{"formula": "L10 PdCd(110) slab", "xc": "r²SCAN", "workfunction [eV]": 4.2}